DFT results

MoPdTi2(110) slab (Fm-3m, no. 225), 6.6 Å film | r2SCAN+SOC | surface energy: 2.38 J/m²
AlC2V4Zn(11-20) slab (P-6m2, no. 187), 5.8 Å film | r2SCAN+D3(BJ) (remark: doubtful: it includes the strain energy of another functional's geometry) | surface energy: 3.26 J/m²
Hf6In2S(111) slab (Fm-3m, no. 225), 15.8 Å film | DFT (PBEsol) | surface energy: 2.07 J/m²
ordered In0.75Ga0.25N(11-20) slab (R-3m, no. 166), 8.0 Å film | DFT (r2SCAN) | surface energy: 1.75 J/m²
Cu3La2Si(10-10) slab (P63/mmc, no. 194), 14.3 Å film | hybrid DFT (HSE06) (remark: doubtful: it includes the strain energy of another functional's geometry) | surface energy: 0.95 J/m²
Al2Cu3Zn(001) slab (Imma, no. 74), 12.5 Å film | hybrid DFT (HSE06) (remark: doubtful: it includes the strain energy of another functional's geometry) | surface energy: 1.00 J/m²
TlCu3S2 (C2/m), (100) surface, 13.3 Å film | DFT (r2SCAN) | surface energy: 0.56 J/m²
Ir3Y2Zr(10-10) slab (P63/mmc, no. 194), 14.6 Å film | PET-OMat-S (machine-learned potential) | surface energy: 1.56 J/m²
PdPtSc2(110) slab (Fm-3m, no. 225), 13.8 Å film | DFT (PBEsol) | surface energy: 1.34 J/m²
AgPt5(110) slab (P4/mmm, no. 123), 3.9 Å film | DFT (PBEsol) | surface energy: 2.10 J/m²
AuHfPt2(110) slab (P4/mmm, no. 123), 9.7 Å film | hybrid DFT (HSE06) (remark: doubtful: it includes the strain energy of another functional's geometry) | surface energy: 1.43 J/m²
Nb2Si2Ta(100) slab (P4/mbm, no. 127), 6.7 Å film | DFT (PBEsol) | surface energy: 2.81 J/m²
AsPVW(100) slab (Pmn21, no. 31), 9.8 Å film | PET-OMAD-S (machine-learned potential) | surface energy: 2.03 J/m²
AlNiTi2(100) slab (I4/mmm, no. 139), 4.1 Å film | MEAM (force field) | surface energy: 2.04 J/m²
ordered Hf0.5Zr2.5C2(100) slab (C2/m, no. 12), 13.9 Å film | DFT (r2SCAN) | surface energy: 1.46 J/m²
S3Sr4(10-11) slab (R-3m, no. 166), 3.6 Å film | PET-MAD-S 1.6 (machine-learned potential) | surface energy: 0.71 J/m²
Fe2Rh6B (Fm-3m), (111) surface, 4.5 Å film | PET-OMat-S (machine-learned potential) | surface energy: 1.94 J/m²
AgCuSn (I4/mmm), (100) surface, 4.1 Å film | PET-OMAD-S (machine-learned potential) | surface energy: 0.87 J/m²
Cu4Sc3Si2(10-10) slab (P-62m, no. 189), 5.5 Å film | hybrid DFT (HSE06) (remark: doubtful: it includes the strain energy of another functional's geometry) | surface energy: 1.94 J/m²
HKPd(100) slab (Cmcm, no. 63), 13.6 Å film | DFT-LDA (remark: doubtful: it includes the strain energy of another functional's geometry) | surface energy: 0.35 J/m²
Cs2F6Pb(11-20) slab (P-3m1, no. 164), 12.8 Å film | hybrid DFT (HSE06) | surface energy: 0.23 J/m²
Au3CuHf2(110) slab (P4mm, no. 99), 4.9 Å film | DFT (PBEsol) | surface energy: 1.36 J/m²
ordered ScTe0.5S0.5(11-20) slab (R3m, no. 160), 3.8 Å film | DFT (PBEsol) | surface energy: 0.92 J/m²
AlCu5Pt6(010) slab (Cmmm, no. 65), 17.6 Å film | DFT (r2SCAN) | surface energy: 1.96 J/m²
CoCu2Ni(11-20) slab (P3m1, no. 156), 3.7 Å film | hybrid DFT (HSE06) (remark: doubtful: it includes the strain energy of another functional's geometry) | surface energy: 1.54 J/m²
V8W(100) slab (I4/mmm, no. 139), 8.9 Å film | DFT (r2SCAN) | surface energy: 2.72 J/m²
RuSi2Ti2(100) slab (P4/mbm, no. 127), 12.3 Å film | DFT (r2SCAN) | surface energy: 2.40 J/m²
CmO2 (Fm-3m), (110) surface, 9.5 Å film | LDA+U | surface energy: 1.27 J/m²
As2BaCaZn(110) slab (Cmc21, no. 36), 8.4 Å film | DFT (r2SCAN) | surface energy: 0.85 J/m²
Co2MgZr3(101) slab (P4/mmm, no. 123), 5.9 Å film | hybrid DFT (HSE06) (remark: doubtful: it includes the strain energy of another functional's geometry) | surface energy: 2.22 J/m²
ordered In0.5Ga0.5P0.75As0.25(11-20) slab (P3m1, no. 156), 10.1 Å film | DFT (PBEsol) | surface energy: 0.53 J/m²
Au2BiIn2Sn(11-20) slab (R3m, no. 160), 4.6 Å film | PET-OMat-S (machine-learned potential) | surface energy: 0.42 J/m²